{"compound": "YFeGe2", "space_group": "P21/m", "system": "no spin", "method": "DFT-r2SCAN", "cell volume per atom [A^3/atom]": 18}
{"compound": "PtSbAs", "space_group": "P213", "method": "DFT-r2SCAN", "cell volume per atom [A^3/atom]": 20}
{"compound": "BaMgIr", "space_group": "P4/nmm", "method": "r²SCAN+rVV10", "cell volume per atom [A^3/atom]": 25}
{"compound": "Al4SiS8", "space_group": "F-43m", "method": "r²SCAN+rVV10", "cell volume per atom [A^3/atom]": 18}